Simulation summary

DFT-r2SCAN gives BAs (F-43m) with Mg on 3.12% of the B sites (1.1×10²¹ cm⁻³) (periodic array of neutral dopants, at the undoped r2SCAN lattice, no spin-orbit coupling) (remark: the same calculation in HSE06 missed its lab check) a calculated dopant-induced band-gap change ΔE<sub>g</sub> between host-derived band edges of -0.178 eV.